Computed values

| Formula | Space group | System | Method | Result |
|---|---|---|---|---|
| L10 NiFe | P4/mmm | Ge substituting for Ni, 25% Ge | PBEsol | density of states within about 0.4 eV of the Fermi level 0.872 states/eV per atom; spin polarisation near the Fermi level -36.77 %; net spin moment of the cell 10.94 μB; largest spin moment on one atom 2.392 μB |
| Mg3Gd2Ni2 | Cmmm | - | HISS | magnetic moment 2.1 μB/atom |